{"formula": "beta-Ga2O3", "sg": "C2/m", "case": "C on O's site next to interstitial Li, charge 0, spin 1/2, on the O site with 4 Ga at a mean 2.01 Å, about C1 symmetry", "xc": "HSE06", "remark": "this charge is never the stable one", "net spin on all the C atoms [electrons]": 0.68, "net spin on all the Ga atoms [electrons]": 0.11, "net spin on all the Li atoms [electrons]": 0.00, "net spin on all the O atoms [electrons]": 0.21}
{"formula": "4H-SiC", "sg": "P63mc, #186", "case": "C_{i}–Mg_{Si} center, 4H polytype, charge -2, on the Si site with 4 C at 1.88 to 1.89 Å and the C site with 4 Si at 1.88 to 1.90 Å", "xc": "r2SCAN", "Bader charge of C (one atom 1.1 Å from the defect's centre) [e]": -1.39, "Bader charge of C (one atom 1.4 Å from the defect's centre) [e]": -1.52, "Bader charge of C (one atom 2.3 Å from the defect's centre) [e]": -2.72, "Bader charge of Si (one atom 2.4 Å from the defect's centre) [e]": 2.80, "Bader charge of Si (one atom 2.5 Å from the defect's centre) [e]": 2.74, "Bader charge of C (one atom 2.6 Å from the defect's centre) [e]": -2.76}
{"formula": "the reaction Ti(N(CH3)2)2Cl2* → Ti(CH3NCH2)(N(CH3)2)Cl2* + H* on Al-terminated Al3Ti(110) precovered with 7.1 CH3 per nm²", "case": "1.4 nm² cell", "xc": "harmonic transition-state theory on r2SCAN+rVV10//rev-vdW-DF2", "remark": "the same calculation in rev-vdW-DF2 missed its lab check on clean surfaces' barriers; the layer has a lower arrangement that the search missed; the program warned about an electronic state; the search may have missed a lower arrangement of the layer; the layer is metastable; may be too fast, as any rise to the separated fragments isn't counted", "log10 of the reaction probability per collision from the gas (300 °C, if the layer doesn't block it)": -17.5}
{"formula": "non-crystalline In–Ga–Zn oxide with [In]:[Ga]:[Zn] = 1:1:4", "case": "Zn atom (bonded to 4 O; 3.67 Å from the defect) at interstitial H (charge -1; as H on metal; nearest metals Zn at 1.6 Å, Ga at 2.2 Å, Ga at 2.6 Å, Ga at 3.0 Å and Zn at 3.1 Å)", "xc": "r2SCAN", "remark": "such values missed their lab check; a learned potential made the glass; usually not the lowest form at this charge; includes a lasting rearrangement of the glass", "quadrupole coupling C_Q of ⁶⁷Zn [MHz]": 17.6, "field-gradient asymmetry η": 0.51}
{"formula": "S_O defect near the amorphous HfO2/1L MoS2 interface", "case": "1.4 Å into the amorphous HfO2 from interface 2, at a site bonded to 3 Hf", "xc": "HSE06+D3(BJ)", "remark": "one site in one model; a nearby site is lower; a lower state of another sort isn't counted; includes a wider rearrangement of the stack; its depth differs with its charge; this method missed its lab check", "effective correlation energy U (charge +3) [eV]": -0.80}
{"formula": "CN on the Si-terminated IrSi(011) surface (axes b < a < c) with a precoverage of 15.3 Si per nm²", "case": "1.57 nm² cell", "xc": "r2SCAN+rVV10//rev-vdW-DF2", "remark": "the same calculation in rev-vdW-DF2 missed its lab check on clean surfaces; the layer is metastable", "formation energy (against CH4(g), NH3(g) and H2(g)) [eV]": 2.39, "change in adsorption energy from the clean surface (positive if weaker) [eV]": -0.27}
{"formula": "amorphous In-Ga oxide (In:Ga = 1:2)", "case": "O atom (of a hydroxyl; neighbours Ga at 2.10 Å (which has 5 O), In at 2.18 Å (5 O), In at 2.32 Å (6 O); H at 0.976 Å; 0.98 Å from the defect) at interstitial H (charge -1; as a hydroxyl; nearest metals Ga at 2.5 Å, Ga at 2.6 Å, In at 2.6 Å, Ga at 2.8 Å and In at 2.8 Å)", "xc": "r2SCAN", "remark": "such values missed their lab check; a learned potential made the glass; metals trap two of the electrons, and in HSE06 such forms are almost never as stable as charge +1; includes a lasting rearrangement of the glass", "quadrupole coupling C_Q of ¹⁷O [MHz]": -5.76, "field-gradient asymmetry η": 0.33}
{"formula": "cyclo[CH(SiI)CHCHCHCH](ads) on HfSi(210) (Si-terminated, axis convention b < c < a)", "xc": "RPBE//rev-vdW-DF2", "remark": "the same calculation in rev-vdW-DF2 missed its lab check; some starts fell apart, so it may be short-lived", "formation energy (against HI(g), SiH4(g), CH4(g) and H2(g)) [eV]": 5.31}
{"formula": "RuCl4* → RuCl3* + Cl* on H-precovered, Al-terminated RuAl(100) (16.7 H/nm²)", "case": "1.07 nm² cell", "xc": "harmonic transition-state theory on RPBE//rev-vdW-DF2", "remark": "the layer rearranges into a higher form than its reference, and a lower one may exist; it may split as it lands; may be too fast, as any rise to the separated fragments isn't counted", "log10 of the forward rate constant in s⁻¹ (200 °C)": 5.8, "log10 of the forward rate constant in s⁻¹ (300 °C)": 7.1, "log10 of the forward rate constant in s⁻¹ (400 °C)": 7.9}
{"formula": "amorphous In-Zn oxide (In:Zn = 5:1)", "case": "O atom (bonded to 4 In; 3.95 Å from the defect) at interstitial H (charge -1; as a hydroxyl; nearest metals In at 2.6 Å, In at 2.6 Å, In at 2.7 Å, Zn at 2.9 Å and In at 2.9 Å)", "xc": "LAK on r2SCAN geometries", "remark": "such values missed their lab check; a learned potential made the glass; it may ionize in a larger cell; metals trap two of the electrons, and in HSE06 such forms are almost never as stable as charge +1; includes a lasting rearrangement of the glass", "quadrupole coupling C_Q of ¹⁷O [MHz]": 0.91}
{"formula": "Hf(NH2)I3 + NH3 → Hf(NH2)2I2 + HI protolysis transition state in the gas phase", "case": "singlet path", "xc": "ωB97X-D3(BJ)", "magnitude of the imaginary frequency [cm-1]": 89, "total Hirshfeld charge on the first reactant's atoms [e]": 0.02}
{"formula": "a-C:H (36% H) containing one added Mg atom", "case": "charge 0, mean over cells", "xc": "PBEsol on r2SCAN geometries", "remark": "not checked against measurements; the glass is a bond-switching model; a lower path may be missing; the glass settles at the lowest site, which raises the barrier", "barrier to migrate 10 Å from its lowest site [eV]": 2.00}
{"formula": "(2×1)-reconstructed Si(100) surface with each dimer atom capped by a single H", "case": "band of the symmetric C-H stretch of CH3 bonded to O (one mode per cell) at the reacting site after the step Si-H* + Hf(MeCp)2Me(OMe) → Si-Hf(MeCp)2(OMe)* + CH4, 1.2 nm² cell", "xc": "PBEsol", "remark": "not checked against measurements; the product may have lower forms; rough, from few k-points", "infrared intensity (per cell, summed over both in-plane directions) [km/mol]": 120}
{"formula": "ordered Hf0.5Zr0.5O2", "sg": "Pc, #7", "case": "W_{Hf}–Al_{Hf} center, polar orthorhombic phase, Hf and Zr in alternate (001) planes, charge +1, atom: Al with 6 O at 1.89 to 2.14 Å, part of the defect", "xc": "PBEsol ΔSCF on r2SCAN geometries", "remark": "such values missed their lab check, which had only other elements", "core-level Al 2p binding-energy shift (relative to Al on Hf's site at charge -1) [eV]": 0.08}
{"formula": "O vacancy complexed with added hydrogen near the interface of a HfO2 film with its Si(001) substrate", "case": "6.5 Å into the amorphous HfO2 from interface 1, the upper (001) face of Si against HfO2", "xc": "HISS", "remark": "one site in one model; one charge is only metastable; the passivant doesn't stay bonded at the defect; its depth differs with its charge; the same calculation in HSE06 missed its lab check", "transition level above valence band of Si (+2/+1) [eV]": -0.84}
{"formula": "hydroxylated rutile SnO2(110), with 4.7 terminal OH and 4.7 bridging OH per nm²", "case": "Zn atom (bonded to 5 O and Sn of the surface) of the adsorbed product of the step O-H* + O-ZnEt* → (O)2Zn* + C2H6 (earlier: ZnEt2 binds at O-H and loses Et as C2H6), coverage 0.78 per nm²", "xc": "PBEsol ΔSCF on r2SCAN+rVV10 geometries", "remark": "its lab check passed, but had no case like this; its calibration, in a metal, may not carry over; the product may have lower forms", "core-level Zn 2p3/2 binding energy (from the vacuum level of the adsorbate-free surface, calibrated to one measured line) [eV]": 1027.57}